crystal	space group	method	result
ZrP2S7	Fddd	r2SCAN+rVV10	computed direct band gap deformation potential ∂Eg,dir/∂ln V 2.87 eV; bulk modulus (K) 17.9 GPa
C5H12F5N2P	Cc, #9	r2SCAN+rVV10	ΔE_hull 154 meV per atom; cohesion energy 4.16 eV/atom; mass per unit volume 1.80 g/cm^3
NaTl3Mn2Cl9	P-3m1, #164	r2SCAN+U+rVV10	absolute value of the spin moment μS at the Mn site (SOC included) 4.15 μB; total spin moment (SOC included) 9.00 μB per formula unit
NdPdGa	Pnma, #62	r²SCAN	density of states at the Fermi level 0.57 per eV per atom